Calculated properties

HSE06@PBE run on Mo2SeS3, sheet finished: CBM depth below vacuum = 3.59 eV